According to DFT (PBEsol), monoclinic Ge₂SnTe₄(1 1 0) surface (C2/m) (slab thickness = 3.9 Å) has a surface energy of 0.29 J m⁻².
At the DFT (r2SCAN) level, orthorhombic Hf₂ZrCN₂(0 0 1) surface (Immm) (slab thickness = 9.7 Å) shows a surface energy of 2.89 J m⁻².
According to DFT (PBEsol), monoclinic titanium vanadium nitride Ti₂VN₃(0 1 0) surface (P2₁/m) (slab thickness = 5.9 Å) has a surface energy of 2.81 J m⁻².
According to DFT (PBEsol), tetragonal Ta-V-Mo compound Ta₄VMo(1 1 0) surface (P4/mmm) (slab thickness = 9.0 Å) has a surface energy of 2.68 J m⁻².
According to HSE12s, tetragonal Ti-Al-Pb compound Ti₅AlPb₂(1 0 1) surface (I4/mcm) (slab thickness = 11.6 Å) (remark: doubtful: it includes the strain energy of another functional's geometry) has a surface energy of 1.64 J m⁻².
According to HISS, tetragonal Au-Ag-Sn compound AuAg₂Sn(1 0 0) surface (I4̄m2) (slab thickness = 8.6 Å) (remark: doubtful: it includes the strain energy of another functional's geometry) has a surface energy of 0.75 J m⁻².
At the PET-OMAD-S (machine-learned potential) level, tetragonal Ca-Pd-In compound CaPd₄In₂(1 0 0) surface (P4₂/mnm) (slab thickness = 3.9 Å) shows a surface energy of 1.27 J m⁻².
At the DFT (r2SCAN) level, hexagonal cesium bromide CsBr(101̄0) surface (P6₃/mmc) (slab thickness = 12.9 Å) shows a surface energy of 0.15 J m⁻².
According to DFT (LDA), orthorhombic potassium gold silver oxide K₂AuAgO₄(0 1 0) surface (Amm2) (slab thickness = 8.6 Å) (remark: doubtful: it includes the strain energy of another functional's geometry) has a surface energy of 0.30 J m⁻².
According to EAM (force field), tetragonal Pt-Pd compound Pt₈Pd(1 1 0) surface (I4/mmm) (slab thickness = 5.9 Å) has a surface energy of 2.31 J m⁻².
According to DFT (r2SCAN), the (001) surface of CdGeO3 (C2/c) (10.5 Å film) has a surface energy of 0.95 J m⁻².
According to PET-OMat-S (machine-learned potential), tetragonal Cr-Rh compound Cr₂Rh₃(1 0 1) surface (I4/mmm) (slab thickness = 7.8 Å) has a surface energy of 2.48 J m⁻².